Simulation summary

## orthorhombic Sr5Sb2O2(100) slab (space group Ima2)
r2SCAN results
ionization energy: 2.26 eV

## Sr2AuBi (space group Fm-3m), (111) surface
r2SCAN results
ionization energy: 2.91 eV

## tetragonal RuMg2O4(110) slab (space group P4122)
r2SCAN results
ionization energy: 4.21 eV

## hexagonal SnCuY3Se7(10-10) slab (space group P63)
r2SCAN results
ionization energy: 5.66 eV

## zircon-type calcium chromate(100) slab, non-spin-polarized
r2SCAN results
ionization energy: 7.71 eV

## monoclinic AgAsO2(100) slab (space group P21)
r2SCAN results
ionization energy: 5.38 eV

## trigonal Ho2GeCl2(0001) slab (space group P-3m1)
r2SCAN+rVV10 results
remark: 4f levels left out
ionization energy: 4.38 eV

## wurtzite mercury sulfide(11-20) slab (space group P63mc)
r2SCAN+rVV10 results
ionization energy: 5.45 eV
experiment: HgS (phase not stated): ionisation energy = 5.9 eV (photoelectric threshold)

## calcium ferrite-type CaAl2O4(100) slab
r2SCAN+rVV10 results
ionization energy: 3.38 eV

## V3O7(OH) (space group P21/m), (10-1) surface
r2SCAN+rVV10 results
ionization energy: 8.57 eV

## monoclinic CsLi2O3H3(001) slab (space group P21/m)
r2SCAN results
ionization energy: 4.82 eV

## tetragonal HgK2GeSe4(110) slab (space group I-42m)
r2SCAN results
ionization energy: 3.68 eV

## orthorhombic KGe3As3(001) slab (space group Pnma)
r2SCAN results
ionization energy: 3.32 eV

## ilmenite cadmium titanate(0001) slab
r2SCAN results
ionization energy: 5.81 eV

## cubic Sr3PN(110) slab (space group Pm-3m)
r2SCAN results
ionization energy: 1.70 eV

## B-site ordered inverse spinel nickel ferrite(110) slab (space group P4122)
r2SCAN+U results
ionization energy: 5.54 eV

## LaAgTa2O7 (space group I-4m2), (001) surface
r2SCAN results
ionization energy: 6.24 eV

## tetragonal SnAl2MgN4(102) slab (space group I-42m)
r2SCAN results
ionization energy: 4.91 eV

## TlBa2Cr2F11 (space group I4/mmm), (101) surface
r2SCAN+U results
ionization energy: 5.93 eV

## tetragonal Zn2SiTe4(101) slab (space group I-42m)
r2SCAN+rVV10 results
ionization energy: 5.43 eV

## orthorhombic AlSe2H(010) slab (space group Pca21)
r2SCAN results
ionization energy: 6.39 eV

## tetragonal ordered ZnSe0.8S0.2(120) slab (space group I-4)
r2SCAN+rVV10 results
ionization energy: 6.02 eV

## orthorhombic WBa3N4(021) slab (space group Pbca)
r2SCAN results
ionization energy: 2.57 eV

## monoclinic Hf2Ag3F14(100) slab (space group C2/m)
r2SCAN results
ionization energy: 8.16 eV